Relaxed structures from a DFT study of these cases:
- W on Zn's site with added H near the interface of amorphous Al2O3 on amorphous InGaZn4O7
- W on Zn's site near the interface of amorphous Al2O3 on amorphous InGaZn4O7

They can include metastable forms and reference structures, such as a clean host or a free molecule. Learned potentials proposed many of the starting structures, and made any amorphous part.

A periodic cell (Al52Ga11HIn11O155WZn43, charge +3), relaxed in r2SCAN:
274
Lattice="11 0 0 0 11 0 0 0 25.5228" pbc="T T T"
Al 3.636 1.349 0.028
O 2.203 0.308 0.05
Zn 3.589 4.348 0.054
Zn 0.56 1.306 0.187
O 5.535 3.884 0.16
Zn 2.397 6.857 0.204
O 8.579 7.76 0.227
Al 10.694 4.582 0.338
Zn 10.558 7.897 0.405
Zn 5.106 8.664 0.394
Ga 6.666 0.508 0.509
In 7.56 5.84 0.625
O 7.022 9.737 0.627
O 3.216 8.795 0.779
Zn 8.632 2.34 1.378
O 3.011 5.585 1.445
O 6.042 7.215 1.456
O 3.96 1.919 1.682
O 10.422 1.575 1.843
O 7.765 4.021 2.031
O 6.894 1.386 2.119
O 10.841 4.492 2.143
O 0.821 7.632 2.1
In 5.721 3.212 2.241
In 7.74 8.471 2.178
Zn 4.472 6.536 2.357
Zn 1.347 5.755 2.518
Zn 2.318 8.882 2.568
O 8.735 6.652 2.68
Zn 10.617 10.925 2.807
Ga 3.032 0.98 2.975
O 1.639 10.707 3.001
O 9.497 9.377 3.127
Zn 0.347 2.808 3.151
O 4.922 4.909 3.314
Zn 10.448 7.661 3.476
In 8.952 4.803 3.597
O 3.782 7.917 3.597
O 4.386 0.006 3.771
Zn 6.332 0.634 3.824
O 2.166 2.437 3.818
O 6.945 9.575 3.766
O 5.467 2.514 4.369
O 1.932 5.496 4.424
Zn 5.155 9.068 4.362
In 3.449 3.896 4.587
O 10.216 3.429 4.715
Zn 5.79 5.796 4.814
O 1.017 8.459 4.809
Ga 8.638 10.027 4.759
O 10.274 0.197 4.857
Zn 1.11 10.431 4.987
O 9.955 6.452 5.149
Zn 2.663 7.291 5.07
O 7.6 4.98 5.269
O 7.636 0.486 5.407
Zn 4.222 0.621 5.612
In 0.386 4.877 5.746
O 6.458 7.375 5.651
Zn 9.422 1.621 5.949
Ga 8.195 6.772 5.945
In 6.428 3.241 6.144
O 4.643 4.716 6.052
O 2.392 0.261 6.173
O 8.922 8.794 6.217
O 4.882 9.751 6.178
In 10.915 8.041 6.514
O 1.8 3.634 6.687
Zn 6.462 10.845 6.833
Zn 1.494 1.715 6.948
O 3.302 7.628 6.87
O 5.304 1.495 7.001
O 8.206 2.551 7.187
Zn 5.352 8.107 7.182
Zn 2.928 9.602 7.306
O 0.537 6.217 7.478
O 10.707 1.501 7.604
O 0.931 9.316 7.736
O 8.64 6.733 7.812
Zn 4.594 5.12 7.931
O 6.151 3.993 8.175
Zn 2.28 6.855 8.281
O 6.614 9.64 8.328
Ga 1.924 3.856 8.54
In 8.399 8.731 8.525
Zn 0.132 10.855 8.545
Zn 4.166 1.209 8.55
Zn 9.69 2.877 8.586
O 5.641 6.729 8.593
Zn 7.231 5.517 8.689
Zn 6.947 2.328 8.771
O 2.509 2.144 8.907
Zn 10.186 5.714 8.866
O 3.85 10.302 8.91
O 3.078 5.137 9.151
O 0.304 4.053 9.399
O 8.693 4.57 9.523
O 9.519 10.155 9.575
O 5.645 1.366 9.885
O 2.419 7.665 9.993
Zn 5.665 10.22 10.024
O 8.559 2.038 10.064
O 1.19 10.995 10.222
Zn 5.125 7.276 10.291
O 7.878 7.694 10.415
O 10.423 6.916 10.557
In 2.835 9.645 10.644
Ga 8.536 0.331 10.737
In 2.133 1.716 10.997
Ga 8.322 3.614 11.162
Zn 3.45 5.024 11.239
Ga 1.18 7.215 11.227
O 4.738 8.852 11.258
Zn 10.847 10.104 11.296
O 7.095 10.45 11.321
Ga 5.344 2.343 11.402
O 6.505 3.777 11.377
Zn 0.34 4.378 11.378
O 3.67 3.133 11.528
H 7.45 5.909 11.457
W 8.845 6.885 11.673
O 3.469 0.306 11.819
O 9.533 4.998 11.944
O 4.88 6.154 11.905
O 1.039 8.828 12.049
O 0.591 2.618 12.072
O 1.684 5.667 12.095
O 9.665 0.273 12.2
O 9.198 8.413 12.67
Zn 6.345 5.234 12.755
O 8.453 2.615 12.867
Zn 4.71 7.845 13.003
Zn 7.522 9.672 12.976
Ga 10.148 1.88 13.097
O 5.597 1.584 13.166
Al 4.07 0.494 13.444
O 8.083 6.321 13.581
Zn 10.988 8.579 13.727
O 2.951 7.516 13.831
Zn 9.664 5.244 13.985
Ga 7.093 2.4 14.118
Zn 4.297 3.199 14.103
Al 1.994 6.021 14.063
O 6.341 8.336 14.067
Zn 1.529 2.677 14.178
O 2.732 4.386 14.224
O 0.186 6.674 14.19
O 0.221 1.167 14.331
O 3.134 1.626 14.295
O 6.209 4.081 14.318
O 4.212 9.943 14.341
O 10.546 3.668 14.407
O 7.188 10.649 14.612
O 1.225 9.599 14.831
Al 7.577 7.387 15.005
Al 2.839 8.879 14.951
Al 5.764 9.781 15.298
Al 0.372 10.987 15.552
O 7.812 1.892 15.745
O 9.114 7.834 15.795
O 1.759 5.958 15.94
O 9.714 10.409 15.927
Al 8.137 0.183 15.977
O 4.33 5.681 15.994
Al 0.151 6.724 16.047
O 4.608 3.223 16.137
Al 10.773 3.746 16.141
Al 5.899 4.776 16.059
Al 2.955 4.419 16.152
O 6.819 6.372 16.182
O 1.5 3.223 16.263
O 10.069 5.4 16.524
O 5.321 0.133 16.569
O 3.189 8.373 16.583
O 6.456 8.889 16.676
O 7.392 4.146 16.978
Al 9.75 8.973 16.983
O 0.896 0.531 17.051
Al 4.842 1.772 17.122
O 0.345 8.183 17.074
O 9.841 2.852 17.258
Al 3.553 6.47 17.438
Al 7.955 2.514 17.543
Al 1.624 1.974 17.554
Al 8.559 5.333 17.555
O 7.75 0.047 17.721
Al 6.442 7.451 17.801
O 3.294 1.523 17.946
O 3.066 4.716 17.924
Al 1.938 8.633 17.852
Al 6.111 10.252 18.003
O 6.167 2.33 18.205
O 5.067 6.51 18.427
O 7.815 6.602 18.539
O 2.45 7.177 18.631
O 9.477 9.438 18.669
O 2.239 10.036 18.829
O 1.095 2.931 18.93
O 8.776 1.912 19.125
Al 10.201 3.064 19.128
O 9.197 4.58 19.098
O 5.964 8.802 19.052
O 5.116 0.131 19.339
Al 8.958 0.151 19.265
Al 3.354 0.333 19.264
Al 2.518 4.176 19.491
Al 5.759 3.094 19.729
O 3.954 3.106 20.105
O 6.482 4.689 20.057
O 1.145 5.287 20.069
Al 5.212 5.92 20.097
O 0.738 8.407 20.119
Al 10.008 8.508 20.068
Al 8.201 5.622 20.161
O 10.686 0.254 20.26
Al 2.031 6.95 20.338
Al 1.197 10.139 20.419
O 9.331 7.004 20.471
O 3.582 5.581 20.641
Al 5.042 8.643 20.571
O 7.761 10.786 20.561
O 2.46 0.421 20.791
Al 6.121 0.345 20.895
O 10.539 3.029 20.961
O 3.308 8.342 20.971
O 5.92 2.073 21.159
O 5.866 7.162 21.193
Al 0.581 4.363 21.431
Al 10.754 1.424 21.679
O 9.539 9.188 21.658
O 5.305 9.973 21.672
Al 4.268 2.632 21.853
O 8.386 5.547 22.033
O 2.194 3.768 22.064
O 1.832 6.637 22.143
Al 9.029 7.299 22.2
Al 8.41 10.474 22.239
O 0.972 10.053 22.354
O 9.242 1.117 22.524
Al 3.297 5.343 22.516
Al 2.365 0.314 22.581
Al 2.966 8.089 22.74
O 3.976 1.145 22.779
O 4.724 4.092 22.812
O 6.84 0.325 22.991
O 1.075 1.602 22.951
O 10.806 4.809 22.981
O 7.642 7.936 23.032
Al 5.976 7.236 23.091
O 4.209 6.854 23.171
Al 8.972 4.573 23.339
O 10.429 7.494 23.302
O 7.566 3.382 23.399
Al 10.625 9.317 23.376
Al 5.08 10.564 23.396
Al 7.907 1.662 23.541
O 3.267 9.853 23.508
Al 0.807 6.358 23.65
Al 1.644 3.256 23.776
O 8.97 9.947 23.913
Al 6.052 4.219 23.987
O 2.309 5.11 24.114
O 5.778 8.881 24.122
O 6.525 5.888 24.216
O 1.921 7.884 24.212
Al 7.718 8.887 24.582
O 3.028 2.726 24.741
Al 2.13 9.567 25.026
O 5.066 0.408 25.101
O 0.406 3.149 25.125
O 9.084 4.745 25.126
O 0.305 9.568 25.094
O 8.033 1.477 25.271
O 0.379 6.141 25.439

A periodic cell (Al52Ga11HIn11O155WZn43, charge +4, net moment 1 μB), relaxed in r2SCAN:
274
Lattice="11 0 0 0 11 0 0 0 25.5228" pbc="T T T"
O 2.199 0.306 0.02
Al 3.626 1.351 0.006
Zn 3.568 4.326 0.048
Zn 0.539 1.285 0.123
O 5.506 3.85 0.161
Zn 2.416 6.843 0.18
O 8.577 7.767 0.249
Al 10.677 4.571 0.335
Zn 10.555 7.888 0.402
Zn 5.101 8.67 0.427
Ga 6.652 0.503 0.515
In 7.557 5.852 0.637
O 7.012 9.736 0.648
O 3.209 8.782 0.779
Zn 8.635 2.325 1.352
O 3.023 5.576 1.43
O 6.048 7.22 1.479
O 3.955 1.917 1.667
O 10.423 1.553 1.807
O 7.755 4.001 2.008
O 6.898 1.383 2.123
O 10.838 4.467 2.144
O 0.826 7.611 2.093
In 5.717 3.193 2.228
In 7.74 8.473 2.194
Zn 4.48 6.509 2.347
Zn 1.355 5.735 2.482
Zn 2.324 8.851 2.567
O 8.714 6.632 2.689
Zn 10.645 10.891 2.739
Ga 3.053 0.96 2.958
O 1.664 10.692 2.961
Zn 0.366 2.755 3.114
O 9.518 9.358 3.112
O 4.93 4.881 3.312
Zn 10.44 7.629 3.435
In 8.97 4.756 3.544
O 3.821 7.909 3.579
Zn 6.37 0.627 3.825
O 2.177 2.405 3.821
O 6.984 9.6 3.793
O 4.413 10.998 3.762
Zn 5.167 9.085 4.336
O 5.461 2.485 4.4
O 1.974 5.475 4.381
In 3.473 3.863 4.589
O 10.22 3.379 4.689
Ga 8.699 10.055 4.743
O 10.323 0.205 4.795
Zn 5.792 5.783 4.798
O 1.076 8.461 4.762
Zn 1.154 10.437 4.933
Zn 2.703 7.263 5.036
O 9.98 6.432 5.108
O 7.616 4.925 5.223
O 7.703 0.523 5.419
Zn 4.29 0.65 5.602
O 6.512 7.348 5.621
In 0.422 4.834 5.658
Zn 9.468 1.652 5.885
Ga 8.222 6.687 5.876
O 2.458 0.21 6.147
In 6.464 3.252 6.147
O 4.668 4.698 6.062
O 9.018 8.828 6.207
O 4.956 9.757 6.17
In 10.993 8.007 6.448
O 1.812 3.59 6.635
O 3.364 7.62 6.816
Zn 6.518 10.839 6.821
Zn 1.568 1.678 6.895
O 5.385 1.502 7.031
Zn 5.398 8.081 7.149
O 8.316 2.604 7.236
Zn 3.027 9.589 7.271
O 0.631 6.162 7.361
O 10.779 1.36 7.512
O 8.659 6.686 7.732
O 1.032 9.176 7.771
Zn 4.602 5.13 7.942
O 6.215 4.033 8.182
Zn 2.323 6.901 8.244
O 6.691 9.612 8.314
In 8.507 8.749 8.359
Ga 1.898 3.851 8.481
Zn 0.244 10.758 8.482
Zn 4.214 1.258 8.57
Zn 9.841 2.676 8.565
Zn 10.223 5.64 8.646
O 5.606 6.758 8.598
Zn 6.993 2.345 8.738
Zn 7.201 5.598 8.707
O 2.52 2.153 8.867
O 3.926 10.335 8.889
O 3.033 5.125 9.114
O 0.219 3.985 9.319
O 9.543 10.167 9.524
O 8.661 5.009 9.833
O 5.715 1.441 9.9
O 2.658 7.648 9.971
Zn 5.693 10.231 9.961
O 8.623 2.126 10.079
O 1.236 0.002 10.169
O 10.684 6.924 10.169
Zn 5.237 7.299 10.374
In 2.908 9.669 10.625
Ga 8.576 0.346 10.701
In 2.136 1.743 10.962
O 7.288 7.046 11.02
Ga 1.308 7.216 11.095
Ga 8.313 3.659 11.206
Zn 3.408 5.063 11.203
W 9.034 6.771 11.167
Zn 10.88 10.05 11.18
O 7.151 10.409 11.237
O 4.811 8.919 11.323
Ga 5.358 2.458 11.385
O 6.52 3.915 11.438
Zn 0.319 4.402 11.381
O 3.663 3.183 11.456
O 3.516 0.374 11.734
O 1.141 8.83 11.916
O 0.543 2.626 12.002
O 4.783 6.166 11.966
O 9.725 0.235 12.132
O 9.512 5.134 12.056
O 1.631 5.695 12.083
O 9.458 8.123 12.308
Zn 6.273 5.346 12.832
O 8.468 2.646 12.873
Zn 6.988 9.733 12.933
Ga 10.133 1.825 12.996
Zn 4.569 7.839 13.018
O 5.604 1.655 13.138
H 8.099 7.12 13.331
Al 4.039 0.613 13.373
Zn 0.048 8.582 13.574
O 7.85 6.381 13.913
O 2.844 7.605 13.873
O 3.041 1.756 14.129
Ga 7.084 2.466 14.135
Zn 4.268 3.275 14.112
Zn 9.623 5.485 14.093
Al 1.947 6.083 14.14
O 6.155 8.355 14.113
Zn 1.44 2.823 14.171
O 2.73 4.476 14.256
O 0.177 6.796 14.312
O 4.129 10.091 14.281
O 0.064 1.383 14.429
O 10.639 3.952 14.415
O 6.18 4.123 14.363
O 1.116 9.766 14.644
O 7.026 10.627 14.651
Al 2.723 9.071 14.876
Al 7.293 7.619 15.359
Al 5.554 9.835 15.386
Al 0.284 0.077 15.51
O 7.758 1.883 15.751
O 8.93 7.947 15.928
O 9.658 10.481 15.929
Al 8.044 0.163 15.971
O 1.757 5.963 16.023
O 4.571 3.212 16.148
Al 5.87 4.761 16.129
O 4.299 5.675 16.12
Al 10.764 3.843 16.153
Al 2.916 4.414 16.192
Al 0.196 6.767 16.155
O 1.478 3.242 16.291
O 6.734 6.356 16.386
O 3.16 8.746 16.498
O 10.041 5.498 16.605
O 6.36 8.814 16.648
O 5.245 0.132 16.653
O 0.928 0.507 17.002
O 7.395 4.149 16.981
O 0.352 8.293 17.042
Al 9.735 9.056 17
Al 4.808 1.794 17.18
O 9.838 2.899 17.238
Al 7.97 2.538 17.529
Al 1.587 1.968 17.564
Al 8.502 5.388 17.598
Al 3.557 6.303 17.633
O 7.7 10.975 17.721
Al 1.98 8.754 17.791
Al 6.379 7.433 17.934
O 3.262 1.551 17.992
O 3.036 4.628 18.007
Al 6.062 10.281 18.071
O 6.163 2.343 18.221
O 5.037 6.478 18.581
O 2.439 7.254 18.579
O 7.771 6.612 18.663
O 9.483 9.444 18.707
O 2.215 10.077 18.89
O 1.058 2.893 18.967
O 8.78 1.883 19.078
Al 10.181 3.069 19.129
O 9.15 4.566 19.113
O 5.906 8.813 19.071
Al 8.947 0.134 19.287
Al 3.328 0.376 19.324
O 5.096 0.163 19.398
Al 2.49 4.113 19.597
Al 5.767 3.064 19.77
O 1.119 5.306 20.046
O 6.477 4.651 20.13
Al 10.002 8.482 20.09
O 3.957 3.056 20.164
Al 8.197 5.606 20.215
Al 5.21 5.868 20.228
O 0.727 8.413 20.154
O 10.664 0.266 20.292
Al 1.986 6.982 20.319
O 9.39 6.952 20.522
Al 1.171 10.152 20.452
Al 5.004 8.619 20.603
O 7.744 10.776 20.573
O 3.551 5.547 20.67
O 2.431 0.442 20.845
Al 6.114 0.326 20.96
O 10.486 3.061 20.974
O 3.28 8.317 20.975
O 5.947 2.061 21.209
O 5.851 7.162 21.246
Al 0.511 4.422 21.426
Al 10.727 1.453 21.687
O 9.512 9.17 21.67
O 5.278 9.946 21.698
Al 4.309 2.598 21.899
O 2.116 3.795 22.039
O 8.332 5.562 22.072
O 1.791 6.637 22.142
Al 9.014 7.305 22.232
Al 8.407 10.47 22.25
O 0.953 10.047 22.387
O 9.215 1.125 22.527
Al 3.247 5.338 22.525
Al 2.34 0.312 22.621
Al 2.929 8.079 22.745
O 3.972 1.125 22.819
O 4.693 4.087 22.832
O 6.82 0.306 22.988
O 1.044 1.605 22.97
O 10.755 4.839 22.989
Al 5.95 7.242 23.136
O 7.625 7.934 23.068
O 4.174 6.847 23.189
O 10.401 7.507 23.349
O 7.536 3.385 23.412
Al 8.938 4.576 23.358
Al 10.612 9.322 23.407
Al 5.056 10.531 23.422
Al 7.874 1.663 23.534
O 3.25 9.832 23.516
Al 0.775 6.36 23.662
Al 1.609 3.261 23.761
O 8.96 9.957 23.928
Al 6.028 4.221 24.006
O 2.273 5.102 24.113
O 1.887 7.88 24.221
O 5.759 8.874 24.151
O 6.488 5.889 24.255
Al 7.713 8.892 24.604
O 2.995 2.723 24.725
Al 2.12 9.558 25.036
O 5.054 0.391 25.115
O 0.374 3.145 25.11
O 9.062 4.744 25.141
O 0.293 9.579 25.126
O 8.008 1.468 25.261
O 0.369 6.128 25.455

A periodic cell (Al52Ga11HIn11O155WZn43, charge +2, net moment 1 μB), relaxed in r2SCAN:
274
Lattice="11 0 0 0 11 0 0 0 25.5228" pbc="T T T"
O 2.202 0.319 0.019
Al 3.639 1.356 0.045
Zn 3.588 4.396 0.043
Zn 0.568 1.323 0.155
O 5.526 3.886 0.159
O 8.579 7.775 0.186
Al 10.697 4.591 0.34
Zn 2.306 6.934 0.315
Zn 10.54 7.91 0.418
Zn 5.117 8.658 0.391
Ga 6.667 0.51 0.499
In 7.582 5.85 0.644
O 7.018 9.739 0.605
O 3.232 8.829 0.789
Zn 8.652 2.31 1.386
O 3.022 5.613 1.444
O 6.042 7.225 1.457
O 3.993 1.867 1.708
O 10.458 1.561 1.818
O 7.793 3.996 2.01
O 6.908 1.375 2.106
O 10.882 4.478 2.136
O 0.905 7.614 2.109
In 7.771 8.477 2.147
In 5.748 3.212 2.235
Zn 4.48 6.551 2.377
Zn 1.384 5.716 2.567
O 8.729 6.623 2.573
Zn 2.411 8.875 2.61
Zn 10.707 10.898 2.753
Ga 3.1 0.947 3.035
O 9.567 9.36 3.017
O 1.709 10.676 3.026
Zn 0.387 2.772 3.141
O 4.882 4.885 3.288
Zn 10.516 7.673 3.497
In 8.999 4.801 3.558
O 3.856 7.934 3.667
O 7.016 9.613 3.726
Zn 6.351 0.657 3.832
O 2.199 2.397 3.846
O 4.434 10.969 3.863
O 5.546 2.545 4.343
O 1.981 5.468 4.451
Zn 5.33 8.984 4.486
In 3.483 3.848 4.619
O 10.245 3.379 4.672
Ga 8.707 10.04 4.67
O 10.341 0.177 4.787
Zn 5.769 5.754 4.764
O 1 8.414 4.875
O 9.992 6.36 5.014
Zn 1.133 10.375 5.005
Zn 2.658 7.285 5.088
O 7.587 4.991 5.161
O 7.752 0.56 5.323
O 6.419 7.355 5.545
Zn 4.273 0.481 5.71
In 0.382 4.857 5.73
Zn 9.479 1.674 5.84
Ga 8.204 6.771 5.848
O 8.941 8.682 5.974
In 6.503 3.284 6.125
O 4.655 4.703 6.081
O 2.425 0.155 6.237
O 5.234 9.775 6.338
In 10.848 7.998 6.585
O 1.745 3.567 6.683
Zn 6.66 0.044 6.854
O 3.341 7.704 6.867
Zn 1.502 1.642 6.96
O 5.254 1.589 6.961
O 8.361 2.715 7.114
Zn 5.354 7.983 7.153
Zn 2.899 9.584 7.434
O 10.716 1.322 7.548
O 0.597 6.186 7.457
O 8.694 6.555 7.647
O 0.962 9.197 7.818
Zn 4.588 5.011 7.998
O 6.243 4.001 8.172
Zn 2.313 6.887 8.287
Zn 4.102 1.412 8.501
Zn 9.774 2.704 8.53
Ga 1.784 3.88 8.521
In 7.96 8.86 8.48
Zn 7.223 5.602 8.624
O 5.53 6.691 8.612
Zn 0.083 10.721 8.579
O 7.297 0.251 8.672
Zn 6.984 2.297 8.754
Zn 10.093 5.759 8.848
O 2.391 2.172 8.933
O 3.919 10.377 8.964
O 2.999 5.103 9.137
O 0.11 4.045 9.332
O 9.513 9.999 9.598
Zn 5.688 10.66 9.777
O 5.433 1.663 9.927
O 8.441 5.2 10.047
O 2.508 7.666 10.031
O 8.624 2.226 10.099
O 1.146 10.966 10.262
Ga 8.368 0.314 10.382
Zn 5.415 7.244 10.412
O 10.427 6.954 10.482
In 2.814 9.656 10.681
O 7.446 7.521 10.779
In 2.103 1.688 11.024
Zn 3.387 5.088 11.227
Ga 1.144 7.235 11.17
Zn 10.691 9.938 11.222
Ga 8.302 3.704 11.25
O 6.94 10.468 11.269
Zn 0.321 4.365 11.374
O 4.752 8.794 11.447
Ga 5.253 2.498 11.504
O 6.486 3.854 11.513
O 3.545 3.199 11.612
W 8.817 6.797 11.627
H 5.487 9.421 11.623
O 3.478 0.293 11.831
O 4.872 6.128 11.943
O 9.423 0.188 12.042
O 0.485 2.567 12.004
O 1.074 8.848 12.018
O 9.618 4.981 12.079
O 1.636 5.692 12.083
O 9.282 8.423 12.636
Ga 10.047 1.714 12.908
O 8.441 2.639 12.93
Zn 6.34 5.271 12.853
Zn 7.898 9.911 12.884
O 5.514 1.651 13.24
Zn 4.687 7.646 13.201
Al 3.999 0.526 13.48
O 8 6.302 13.519
Zn 10.979 8.58 13.682
O 2.893 7.52 13.879
Zn 9.666 5.285 14.026
Zn 4.213 3.198 14.134
Al 1.935 6.025 14.095
O 6.25 8.3 14.133
O 2.978 1.648 14.245
Ga 7.067 2.435 14.157
Zn 1.377 2.719 14.173
O 0.177 6.703 14.25
O 0.053 1.157 14.265
O 2.696 4.416 14.255
O 6.188 4.095 14.388
O 4.169 9.985 14.368
O 10.657 3.796 14.494
O 7.216 10.623 14.565
O 1.184 9.627 14.806
Al 7.548 7.395 14.978
Al 2.799 8.921 14.961
Al 5.771 9.757 15.241
Al 0.315 0.013 15.51
O 7.763 1.89 15.78
O 9.072 7.848 15.791
O 9.676 10.426 15.947
Al 8.09 0.181 15.984
O 4.322 5.693 16.008
O 1.757 5.977 16.003
O 4.558 3.218 16.149
Al 5.887 4.795 16.089
Al 0.153 6.748 16.087
Al 10.798 3.817 16.215
Al 2.942 4.42 16.174
O 6.827 6.382 16.197
O 1.505 3.236 16.309
O 5.34 0.16 16.541
O 10.068 5.454 16.615
O 3.154 8.407 16.59
O 6.434 8.916 16.683
O 0.887 0.554 16.993
O 7.375 4.162 17.01
Al 9.714 8.983 16.976
Al 4.832 1.774 17.131
O 0.32 8.218 17.086
O 9.828 2.889 17.277
Al 3.516 6.487 17.435
Al 1.614 1.971 17.562
Al 7.944 2.528 17.552
Al 8.536 5.355 17.587
O 7.731 0.046 17.737
Al 6.426 7.47 17.797
O 3.068 4.729 17.948
Al 1.913 8.66 17.861
O 3.283 1.518 17.956
Al 6.089 10.257 17.985
O 6.151 2.342 18.215
O 5.043 6.535 18.423
O 7.783 6.618 18.57
O 2.427 7.201 18.638
O 9.463 9.441 18.674
O 2.206 10.064 18.838
O 1.083 2.926 18.948
O 8.766 1.913 19.129
Al 10.182 3.074 19.144
O 9.166 4.585 19.131
O 5.95 8.818 19.055
O 5.102 0.14 19.332
Al 8.94 0.151 19.261
Al 3.341 0.342 19.278
Al 2.509 4.18 19.506
Al 5.743 3.105 19.736
O 3.942 3.106 20.116
O 6.458 4.699 20.068
O 1.135 5.296 20.076
Al 5.195 5.937 20.087
O 0.731 8.419 20.134
Al 10.001 8.513 20.068
Al 8.177 5.638 20.183
O 10.68 0.265 20.266
Al 2.023 6.963 20.345
Al 1.183 10.152 20.435
O 9.335 7.005 20.478
O 3.572 5.588 20.643
Al 5.036 8.653 20.573
O 7.754 10.792 20.565
O 2.455 0.425 20.809
Al 6.113 0.351 20.882
O 10.527 3.04 20.974
O 3.305 8.349 20.978
O 5.912 2.076 21.162
O 5.861 7.171 21.188
Al 0.571 4.374 21.438
Al 10.751 1.433 21.686
O 9.536 9.196 21.656
O 5.294 9.99 21.668
Al 4.263 2.637 21.861
O 8.369 5.566 22.046
O 2.188 3.772 22.06
O 1.833 6.651 22.149
Al 9.035 7.312 22.205
Al 8.408 10.482 22.238
O 0.96 10.071 22.369
O 9.236 1.127 22.522
Al 3.293 5.349 22.518
Al 2.36 0.322 22.598
O 3.967 1.158 22.793
O 4.719 4.096 22.821
Al 2.974 8.088 22.752
O 6.839 0.328 22.996
O 1.072 1.614 22.961
O 10.796 4.834 22.977
O 7.637 7.957 23.013
Al 5.978 7.238 23.089
O 4.214 6.849 23.165
Al 8.969 4.587 23.344
O 10.436 7.508 23.303
O 7.563 3.392 23.399
Al 10.624 9.326 23.387
Al 5.077 10.572 23.396
Al 7.903 1.671 23.54
O 3.266 9.855 23.504
Al 0.817 6.369 23.663
Al 1.654 3.271 23.784
O 8.973 9.96 23.91
Al 6.052 4.231 23.995
O 2.294 5.108 24.106
O 5.769 8.883 24.109
O 6.531 5.899 24.222
O 1.937 7.884 24.231
Al 7.711 8.902 24.567
O 3.023 2.744 24.778
Al 2.137 9.575 25.029
O 5.065 0.417 25.094
O 0.397 3.166 25.107
O 9.09 4.756 25.124
O 0.309 9.565 25.106
O 8.04 1.477 25.264
O 0.366 6.159 25.445
